When the point defect Cu_i in monoclinic hafnium(IV) oxide (P21/c) (net spin moment: 1 μB for charge 0, 0 μB for charge -1) is calculated with r²SCAN (remark: one charge is never the lowest (negative U); the host also self-traps holes; such values missed their lab check), the PL band width W(0 K) for hole capture by the -1 state is 0.49 eV. We ran HISS on the point defect Pt_Si in elemental silicon (net spin moment: 0 μB for charge +2, 1 μB for charge +1) (remark: such values missed their lab check) and found that its full width at half maximum of the emission band at 0 K for electron capture at charge +2 is 0.12 eV.